Calculated properties

## monoclinic CCrN3Ti3 (space group Cm)
PET-OMat-S (machine-learned potential) results
formation energy per atom: -1.25 eV atom⁻¹

## monoclinic As2CrFeOs2Sb6 (space group Cm)
PET-OMat-S (machine-learned potential) results
atomic volume: 20.4 A^3/atom

## tetragonal calcium sulfide (space group I4/mmm), neutral vacant Ca site, in-plane strain: -1.5% biaxial, plane: (001), cell size: 32 atoms, μ_Ca at the Ca-rich limit
MACE-MPA-0+D3(BJ) (machine-learned potential) results
energy of formation: 6.68 eV

## cubic germanium dioxide (space group Pa-3), neutral vacant Ge site, 24-atom simulation cell, O-rich chemical potentials
PBE results
energy of formation: 5.01 eV

## Co2HfSi2 (space group I4/mmm), (100) surface, 7.4 Å film
LDA results
work function φ: 4.83 eV

## rhombohedral Ge3Si (space group R3m), (11-20)-oriented surface, 6.0 Å layer with hydrogen surface passivation
PBE results
calculated energy band gap: 1.34 eV

## chalcopyrite lithium gallium selenide, (1 1 0)-oriented surface, 6.2 Å thin film
HSE06@PBE results
E_vac − E_VBM: 6.53 eV

## SSeZr, ultrathin sheet
PBE results
lattice parameter along the a axis: 3.736 Å
average nearest-neighbor distance: 2.613 Å
distance between the outermost atomic planes: 3.026 Å
average nearest-neighbor distance around Se (CN = 3): 2.709 Å

## orthorhombic BaO6SrTiZr (space group Pmm2)
PBEsol results
bulk elastic modulus: 147 GPa

## monoclinic C2Ge4PbSn5 (space group C2)
PET-OMAD-S (machine-learned potential) results
Voigt–Reuss–Hill shear modulus: 25.71 GPa
E_VRH: 67.83 GPa
maximum phonon frequency at Γ (simulation cell): 479.1 cm-1
enthalpy of mixing ΔH_mix from the I-4m2 end members Sn3CGe2 and Pb3CGe2: 6.754 meV atom⁻¹

## tetragonal bismuth oxyselenide (space group I4/mmm), (1 0 1)-oriented surface, 3.7 Å thin film
PET-OMat-S (machine-learned potential) results
surface energy σ: 0.29 J/m²

## monoclinic AlInO3 (space group C2/m), (1 0 0)-oriented surface, 12.8 Å thin film
PBE+D3(BJ) results
E_vac − E_CBM: 4.41 eV